Calculated properties

| compound | system | theory | remark | ¹⁷O quadrupole coupling C_Q (eQV_zz/h) [MHz] |
|---|---|---|---|---|
| low-density a-InGaZnO₄ (ρ = 5.24 g/cm³) | O atom (bonded to 2 Ga and 1 Zn; 2.51 Å from the defect) at interstitial H (charge -1; as a hydroxyl; nearest metals Ga at 2.5 Å, Ga at 2.7 Å, In at 2.7 Å, Ga at 3.3 Å and Zn at 3.3 Å) | HSE06 on r2SCAN geometries | such values missed their lab check; a learned potential made the glass; metals trap two of the electrons, and in HSE06 such forms are almost never as stable as charge +1; includes a lasting rearrangement of the glass | 6.55 |